DFT results

SnC3 (space group Imm2, No. 44)
functional: DFT (PBEsol)
density of electronic states g(E) within roughly 0.2 eV on either side of the Fermi level: 0.227 states/eV per atom

Sn2Ag3Pd3 (space group Pmm2, No. 25), -2.4% biaxial strain parallel to (100)
functional: DFT-LDA
density of electronic states g(E) within roughly 0.2 eV on either side of the Fermi level: 0.401 states/eV per atom

MoNbS3 (space group P2_1/m, No. 11)
functional: DFT (r2SCAN)
density of electronic states g(E) within roughly 0.2 eV on either side of the Fermi level: 0.325 states/eV per atom

Zr3HfC2Ge2 (space group Cmm2, No. 35)
functional: DFT (PBE)
density of electronic states g(E) within roughly 0.2 eV on either side of the Fermi level: 0.757 states/eV per atom

Sn3SiGe4 (space group P-43m, No. 215), -2.4% biaxial strain parallel to (001)
functional: DFT (PBEsol)
density of electronic states g(E) within roughly 0.2 eV on either side of the Fermi level: 0.031 states/eV per atom
ΔE vs. the undeformed cell: 10.11 meV/atom
average in-plane normal stress (+ tensile, − compressive): -2.529 GPa

V2S3Se, atomically thin sheet, lattice fixed to that of Sn2S3Se
functional: DFT (PBE)
density of electronic states g(E) within roughly 0.2 eV on either side of the Fermi level: 0.608 states/eV per atom
spin polarization P close to the Fermi level: 99.52 %
largest single-site spin moment (m_max): 1.290 Bohr magnetons

HfMoS4 (space group P-6m2)
functional: TPSS
remark: doubtful
density of electronic states g(E) within roughly 0.2 eV on either side of the Fermi level: 0.140 states/eV per atom

Ni2Sc2N3I3 (space group P-6m2, No. 187)
functional: DFT (r2SCAN)
density of electronic states g(E) within roughly 0.2 eV on either side of the Fermi level: 0.285 states/eV per atom
spin polarization P close to the Fermi level: -0.28 %
largest single-site spin moment (m_max): 1.467 Bohr magnetons

β1-Ni3Si
functional: DFT-LDA
remark: doubtful
density of electronic states g(E) within roughly 0.2 eV on either side of the Fermi level: 0.440 states/eV per atom

Fe3TiO6 (space group R3, No. 146)
functional: DFT (PBE)
density of electronic states g(E) within roughly 0.2 eV on either side of the Fermi level: 0.609 states/eV per atom
spin polarization P close to the Fermi level: -58.26 %
largest single-site spin moment (m_max): 3.603 Bohr magnetons

Pb4C3Ge (space group P-4m2, No. 115), under 4 GPa
functional: DFT (r2SCAN)
remark: doubtful
density of electronic states g(E) within roughly 0.2 eV on either side of the Fermi level: 0.172 states/eV per atom

ReSnS4, atomically thin sheet
functional: DFT (PBEsol)
remark: doubtful
density of electronic states g(E) within roughly 0.2 eV on either side of the Fermi level: 0.174 states/eV per atom